Formula; Case; Functional; Remark; Result
the reaction CH2N(CH2)CH2* → CH2N(CH)CH2* + H* on Pt(111); -; r²SCAN+rVV10//rev-vdW-DF2; not checked against measurements; reaction energy (each species adsorbed separately) 0.79 eV
Ni(CH3N(CH2)CH2CH2N(CH3)CH3)Cl2* → NiCl2* + CH3N(CH2)CH2CH2N(CH3)CH3* on the Al-terminated NiAl(100) surface; -; RPBE//rev-vdW-DF2; this method puts whole depositions too far uphill; reaction energy (each species adsorbed separately) 0.11 eV
otherwise H-passivated Ge(001)-2×1 surface; "reaction B2H6(g) → BH3* + BH3(g) (dissociative adsorption; one BH3 stays on the B atom) at the two atoms of one dimer (bare Ge and bare B), surface supercell of 2.56 nm²"; HSE06-D3(BJ)//r²SCAN+rVV10; not checked against measurements; reaction energy (from the separated reactants to the separated products) 0.03 eV
bond scission of adsorbed Al(CH3)2Cl2 that gives Al(CH3)Cl2* and CH3* on the Al-terminated (10-11) surface of Ni2Al3; -; optB88-vdW//rev-vdW-DF2; this method puts whole depositions too far uphill; reaction energy (each species adsorbed separately) -0.76 eV
vitreous TiSi2O6; reaction Ti-O + NH3 → Ti-NH2 + H-O of one molecule with one Ti-O bond, for cleavage of one 1.82 Å bond selected for a low transition-state energy, where the attacked Ti has 4 O neighbors and the departing O has 2 Ti neighbors, with an Ti–O–Ti angle of 131°; PBE0-D3(BJ) on r²SCAN+rVV10 geometries; "the same calculation in r2SCAN+rVV10 missed its lab check on reaction energies; a learned potential made the glass; other bonds change too; the search is unsure in glasses with a metal"; reaction energy (from the free gas and the empty glass, negative if favourable) -0.11 eV
Ge(100)-(2×1), with one H on each dimer atom; "etch step (*Ge)GeH3 + *Ge-H → *Ge + *Ge + GeH4(g) (GeH4 leaving, with a neighbour's H; once the site has reacted with 2 H2), 1.28 nm² cell"; RPBE//r²SCAN+rVV10; "r2SCAN+rVV10 missed its lab check on desorption; may include the relief of strain in an etched pit"; "reaction energy (to the separated products) 0.23 eV; desorption energy of the gaseous product -0.18 eV"
surface reaction HCl_ads + O_ads → OH_ads + Cl_ads on Ni(111); -; optB88-vdW//rev-vdW-DF2; not checked against measurements; reaction energy (each species adsorbed separately) -1.44 eV
vitreous WO3; reaction W-O + NH3 → W-NH2 + H-O of one molecule with one W-O bond, one site picked for a low-lying product, d(W–O) = 1.83 Å, ∠W–O–W = 112°, attacked W bound to 6 O, leaving O to 2 W; rev-vdW-DF2 on r²SCAN+rVV10 geometries; "the same calculation in r2SCAN+rVV10 missed its lab check on reaction energies; a learned potential made the glass; other bonds change too; its cells are open ones, with large voids; the search is unsure in glasses with a metal; the attacked bond doesn't fully break"; reaction energy (from the free gas and the empty glass, negative if favourable) -0.53 eV
the reaction Mo(NH2)(PF3)5* → Mo(NH2)(PF3)4* + PF3* on Mo/N-terminated β-Mo2N(001); -; RPBE//rev-vdW-DF2; this method puts whole depositions too far uphill; reaction energy (each species adsorbed separately) -1.18 eV
Si0.5Ge0.5(100)-(2×1):H (one H per dimer atom); "etch step (*Si)Ge(OH)3 + H2O(g) + H2O(g) → *SiH + Ge(OH)4(g) + H2O(g) (H2O breaking the last Ge-Si back bond, with a second H2O as the proton's relay; once the site has reacted with 2 H2O), Ge site with initial Ge-O bond lengths of 1.78, 1.79 and 1.80 Å and Ge-Si of 2.40 Å, cleavage of the 2.40 Å bond, 1.22 nm² surface cell"; RPBE//r²SCAN+rVV10; "not checked against measurements; may include the relief of strain in an etched pit; one random arrangement of the alloy"; "reaction energy (from the separated reactants to the separated products) -0.66 eV; reaction energy (from the separated reactants to the adsorbed products, before desorption) -0.43 eV; desorption energy of both gaseous products -0.23 eV"
Hf(NH3)Br2(a) → Hf(NH3)Br(a) + Br(a) on HfN(100)-Hf/N; -; RPBE//rev-vdW-DF2; this method puts whole depositions too far uphill; reaction energy (each species adsorbed separately) 0.44 eV
dissociation CH3* → CH2* + H* on the mixed Co/Si-terminated CoSi(100) surface precovered with 6.8 CH3 per nm²; A = 1.17 nm²; optB88-vdW//rev-vdW-DF2; "not checked against measurements; the layer rearranges into a higher form than its reference, and a lower one may exist"; reaction energy (each species adsorbed separately) 0.37 eV
vitreous TeO2; reaction Te-O + H2O → Te-OH + H-O of one molecule with one Te-O bond, for cleavage of one 2.13 Å bond selected for a low transition-state energy, where the attacked Te has 4 O neighbors and the departing O has 2 Te neighbors, with an Te–O–Te angle of 112°; r²SCAN on r²SCAN+rVV10 geometries; "the same calculation in r2SCAN+rVV10 missed its lab check on reaction energies; a learned potential made the glass"; reaction energy (from the free gas and the empty glass, negative if favourable) -0.32 eV
HCOOH* dissociation to COOH* + H* on C6H6/Mo(110) with 1.7 C6H6 species/nm²; A = 1.75 nm²; RPBE//rev-vdW-DF2; not checked against measurements; reaction energy (each species adsorbed separately) -0.49 eV
(0001) face of β-Si3N4 bearing 6.0 NH2 and 6.0 NH per 100 Å²; "reaction N-H* + N-Ga(NH2)2* → (N)2Ga(NH2)* + NH3 (condensation; following N-H* + GaMe3 → N-GaMe2* + CH4 and then N-GaMe2* + NH3 → N-GaMe(NH2)* + CH4 and then N-GaMe(NH2)* + NH3 → N-Ga(NH2)2* + CH4; the grafted Ga is bonded to one N and one NH2 of the surface), simulation cell of area 1.50 nm²"; r²SCAN+rVV10; not checked against measurements; "reaction energy (to the separated products) 1.02 eV; reaction energy (to the separated products, at the best site found) 0.49 eV; reaction energy (to the adsorbed products, before desorption) 0.14 eV; desorption energy of the gaseous product 0.88 eV"
BPSG with an atomic ratio B:P:Si = 3:2:14 (modeled as Si28B6P4O75); reaction Si-O + H2S → Si-SH + H-O of one molecule with one Si-O bond, for one representative 1.61 Å Si–O bond, attacked Si coordinated by 4 O, leaving O by 2 Si, Si–O–Si angle 150°; PBE0-D3(BJ) on r²SCAN+rVV10 geometries; "the same calculation in r2SCAN+rVV10 missed its lab check on reaction energies; the glass is a bond-switching model"; reaction energy (from the free gas and the empty glass, negative if favourable) 1.28 eV
(110) CuCl; ligand transfer Cl* + Zn(CH3)2 → CH3* + ZnCl(CH3), which hands CH3 to a top Cu atom (originally bonded to 3 Cl), cell area 1.60 nm²; r²SCAN+rVV10; "not checked against measurements; the product has a lower form; the whole slab distorted, so it may not be the real surface"; "reaction energy (from the separated reactants to the separated products) 0.86 eV; desorption energy of the gaseous product 1.39 eV"
the reaction CH2CHCH(CH2)O* → CH2CCH(CH2)O* + H* on Rh(100); -; r²SCAN+rVV10//rev-vdW-DF2; not checked against measurements; reaction energy (each species adsorbed separately) 0.08 eV
otherwise H-covered diamond(110); "reaction PH2* → PH* + H* (decomposition of an adsorbed fragment; the group's H moves to a surface C atom that is bonded to its site) at two bonded surface atoms (C-PH2 and bare C), simulation cell of area 1.07 nm²"; rev-vdW-DF2//r²SCAN+rVV10; not checked against measurements; reaction energy -0.70 eV
CHOH(a) → HCO(a) + H(a) on RuAl(110)-Al/Ru; -; optB88-vdW//rev-vdW-DF2; not checked against measurements; reaction energy (each species adsorbed separately) -0.88 eV
dissociation of adsorbed SiH2Br2 to adsorbed SiHBr2 and H on Sc/Si-terminated ScSi(010) (unit cell with c < a < b); -; rev-vdW-DF2; "not checked against measurements; an adsorbate has partly split"; reaction energy (each species adsorbed separately) 0.62 eV
the reaction SiH3Cl* → SiH3* + Cl* on Si-terminated tetragonal MoSi2(112) precovered with 2.4 (CH3)3CN per nm²; 1.65 nm² cell; RPBE//rev-vdW-DF2; not checked against measurements; reaction energy (each species adsorbed separately) -0.18 eV
reaction Hf(N(CH3)2)2(Cp)* → Hf(N(CH3)2)(Cp)* + N(CH3)2* on Si-terminated HfSi(210) (axes b < c < a); -; RPBE//rev-vdW-DF2; this method puts whole depositions too far uphill; reaction energy (each species adsorbed separately) 0.01 eV
reaction NiI* → Ni* + I* on Ni/Si-terminated NiSi(010) (axes b < a < c); -; rev-vdW-DF2; this method puts whole depositions too far uphill; reaction energy (each species adsorbed separately) 0.17 eV